Computed values

At the DFT (r2SCAN) level, the (100) surface of NaAu2 in Fd-3m (ending in Na over 2 Au) shows a work function of 3.04 eV.

At the DFT (r2SCAN) level, the (110) surface of Sc6Pd7Al16 in Fm-3m (ending in Sc2Pd3Al8 over 2 Al) shows a work function of 4.31 eV.

At the DFT (r2SCAN) level, a SrRuO3(101) slab in I4/mcm (terminated by a half-occupied layer of SrO, with O beneath) shows a work function of 3.91 eV. In the lab, SrRuO3 (Pnma) shows a work function of 5.3 eV (approximate value).

At the DFT (r2SCAN) level, a Ca5Ge3(101) slab in I4/mcm (Ca-terminated, with Ge beneath) shows a work function of 3.29 eV.

At the DFT (r2SCAN) level, the (001) surface of UPtGe in Imm2 (ending in half a plane of Pt over 2 Ge) shows a work function of 4.55 eV.

According to DFT (r2SCAN), a L12 ThIn3(111) slab (ThIn3-terminated, with ThIn3 beneath) has a work function of 3.86 eV.

At the DFT (r2SCAN) level, a MgCu2-type ZrZn2(100) slab (terminated by 2 Zn, with Zr beneath) shows a work function of 4.23 eV.

At the DFT (r2SCAN) level, a ZrFeSi(100) slab in Pnma (Zr-terminated, with Fe beneath) shows a work function of 2.88 eV.